Simulation summary

HfTiCl6 in P-31c by r2SCAN+U+rVV10 -> avg. spin mag. moment per Ti (own + induced) 2 μ_B